We ran HSE06 hybrid DFT on O-site H (H_O) in a low-density amorphous InGaZnO4 model (5.24 g/cm³) (average of 5 sites, each surrounded by 2 Ga + 1 Zn) (remark: a learned potential made the glass; not checked against measurements; the RPA puts such levels lower in energy; some of its traps are shallow in r2SCAN, and may ionise in a larger cell) and found that its transition level (-/+) below Ec is -0.56 eV and its +1/-1 defect level depth below the conduction band edge (positive = below EC), after any hop to a lower-energy site in each charge state is -0.69 eV.

We ran HSE06 (relaxed in HSE06) on amorphous indium gallium zinc oxide (In:Ga:Zn = 2:1:2 in atomic ratio) with interstitial oxygen (site hosting a peroxide anion at net defect charge 0, cation–O distances 2.05 Å (Ga) and 2.24 Å (In) for one atom, 1.91 Å (Ga) and 2.21 Å (In) for the other) (remark: a learned potential made the glass; not checked against measurements, and a related check on crystals missed; the RPA puts such levels lower in energy; one site in one model) and found that its transition level (2-/0) below Ec is 0.73 eV.

When N on O's site in amorphous In-Zn oxide (In:Zn = 2:1) (at an O site originally bonded to In at 2.13 Å, In at 2.17 Å, In at 2.18 Å, In at 2.24 Å) is calculated with HSE06 (relaxed in HSE06) (remark: a learned potential made the glass; not checked against measurements, and a related check on crystals missed; one site in one model; the glass itself moved as HSE06 relaxed it), the donor level (0/+) below Ec is -0.09 eV, the acceptor level (-/0) below Ec is 0.45 eV, the transition level (-/+) above Ev is 1.76 eV, the donor level (0/+) above Ev is 2.03 eV and the acceptor level (-/0) above Ev is 1.49 eV.

We ran HSE06 hybrid DFT on interstitial O in amorphous In-Ga-Zn oxide (In:Ga:Zn = 4:2:3) (at a site where it rests at charge 0 as a peroxide ion, with O bonded to Ga at 1.96 Å, In at 2.19 Å, and O bonded to In at 2.09 Å, Zn at 2.19 Å, In at 2.64 Å) (remark: a learned potential made the glass; not checked against measurements, and a related check on crystals missed; the RPA puts such levels lower in energy; one site in one model; includes a lasting rearrangement of the glass) and found that its transition level (2-/0) below Ec is 1.04 eV.

When one N atom replacing one O atom in a-Ga2O3 (at the oxygen site whose three bonds to gallium measured 1.83, 1.90 and 1.93 Å before defect formation) is calculated with HISS (remark: a learned potential made the glass; not checked against measurements, and a related check on crystals missed; one site in one model), the transition level (-/+) below Ec is 1.96 eV and the transition level (-/+) above Ev is 2.52 eV.

When amorphous indium gallium zinc oxide (In:Ga:Zn = 1:3:2 in atomic ratio) with interstitial oxygen (site average) is calculated with HSE06 hybrid DFT (remark: a learned potential made the glass; not checked against measurements, and a related check on crystals missed; the RPA puts such levels lower in energy), the transition level (2-/0) below Ec is 1.30 eV.

When a single N-for-O substitution in an amorphous oxide with cation composition In:Ga:Zn = 3:2:1 (at an O site with original bond lengths of 1.85 and 1.88 Å (Ga–O) and 2.20 Å (In–O)) is calculated with HISS (remark: a learned potential made the glass; not checked against measurements, and a related check on crystals missed; one site in one model), the transition level (-/+) below Ec is 1.07 eV and the transition level (-/+) above Ev is 2.30 eV.

When a single N-for-O substitution in an amorphous oxide with cation composition In:Ga:Zn = 1:1:2 (nearest neighbors of the original O atom: Zn (1.98 Å), In (2.11 Å), Zn (2.13 Å), In (2.21 Å)) is calculated with r2SCAN meta-GGA (remark: a learned potential made the glass; not checked against measurements, and a related check on crystals missed; a single hole may be bound too weakly; one site in one model), the donor level (0/+) below Ec is 0.65 eV, the acceptor level (-/0) below Ec is 0.72 eV, the donor level (0/+) above Ev is 0.64 eV and the acceptor level (-/0) above Ev is 0.57 eV.

We ran HSE06 (relaxed in HSE06) on interstitial O in amorphous In-Ga-Zn oxide (In:Ga:Zn = 3:1:1) (at a site where it rests at charge 0 as a peroxide ion, with O bonded to In at 2.16 Å, In at 2.26 Å, In at 2.42 Å, and O bonded to In at 2.23 Å, In at 2.30 Å, In at 2.35 Å) (remark: a learned potential made the glass; not checked against measurements, and a related check on crystals missed; one site in one model) and found that its acceptor level (-/0) below Ec is 0.02 eV, its double acceptor level (2-/-) below Ec is 0.85 eV, its transition level (2-/0) above Ev is 1.92 eV, its acceptor level (-/0) above Ev is 2.34 eV and its double acceptor level (2-/-) above Ev is 1.51 eV.

When self-trapped holes (a peroxide at charge +2) in amorphous In-Zn oxide (In:Zn = 1:3) (on atoms within a few Å of an O site at the top of the valence band, originally bonded to Zn at 1.91 Å, Zn at 1.93 Å, Zn at 1.97 Å, Zn at 2.18 Å) is calculated with HSE06 (relaxed in HSE06) (remark: a learned potential made the glass; not checked against measurements, and a related check on crystals missed; one site in one model), the transition level (0/2+) below Ec is 1.16 eV, the double donor level (+/2+) below Ec is 0.98 eV, the donor level (0/+) below Ec is 1.35 eV, the transition level (0/2+) above Ev is 0.97 eV, the double donor level (+/2+) above Ev is 1.15 eV and the donor level (0/+) above Ev is 0.78 eV.

When amorphous indium gallium zinc oxide (In:Ga:Zn = 1:4:1 in atomic ratio) with interstitial oxygen (site where the 0 charge state forms a peroxide anion, each O coordinated to two Ga, at 1.95 and 2.09 Å for one O and 1.92 and 1.96 Å for the other) is calculated with HISS (remark: a learned potential made the glass; not checked against measurements, and a related check on crystals missed; a single hole may be bound too weakly; one site in one model), the acceptor level (-/0) below Ec is 1.94 eV, the double acceptor level (2-/-) below Ec is 2.07 eV, the acceptor level (-/0) above Ev is 1.76 eV and the double acceptor level (2-/-) above Ev is 1.63 eV.

We ran DD-PBE0 on interstitial oxygen in amorphous indium gallium oxide (In:Ga = 1:2) (site geometry at q = 0: peroxide, O(1)–Ga 2.00 Å, O(1)–In 2.27 Å, O(2)–Ga 1.91, 2.02 Å) (remark: a learned potential made the glass; not checked against measurements, and a related check on crystals missed; a single hole may be bound too weakly; one site in one model) and found that its acceptor level (-/0) below Ec is 1.55 eV, its double acceptor level (2-/-) below Ec is 1.67 eV, its acceptor level (-/0) above Ev is 2.51 eV and its double acceptor level (2-/-) above Ev is 2.39 eV.

We ran HSE06 hybrid DFT on F on O's site in amorphous Ga-Zn oxide (Ga:Zn = 1:1) (at an O site originally bonded to Ga at 1.79 Å, Zn at 1.90 Å, Zn at 1.95 Å) (remark: a learned potential made the glass; not checked against measurements; one site in one model; includes a lasting rearrangement of the glass) and found that its transition level (-/+) below Ec is -0.34 eV.

We ran HISS on interstitial H in amorphous In-Ga-Zn oxide (In:Ga:Zn = 10:1:1) (177-atom sample no. 3) (remark: a learned potential made the glass; not checked against measurements) and found that its conduction band minimum minus the (+1/-1) transition level from the lowest formation energy over sites in each charge state (only the hydride included for -1) is -0.90 eV and its EC − ε(+1/-1) with each charge state at its lowest-energy site is -0.90 eV.

We ran HSE06 (relaxed in HSE06) on a single F-for-O substitution in an amorphous oxide with cation composition In:Ga:Zn = 5:1:6 (site average) (remark: a learned potential made the glass; not checked against measurements; some sites trap no further electrons; some of its traps are shallow in r2SCAN, and may ionise in a larger cell) and found that its transition level (-/+) below Ec is -0.88 eV.

We ran HSE06 hybrid DFT on a single N-for-O substitution in an amorphous oxide with cation composition In:Ga:Zn = 1:1:4 (O site, originally CN = 4 with r(Zn–O) = 1.97, 1.97 Å and r(In–O) = 2.08, 2.48 Å) (remark: a learned potential made the glass; not checked against measurements, and a related check on crystals missed; the RPA puts such levels lower in energy; one site in one model) and found that its transition level (-/+) below Ec is 0.68 eV.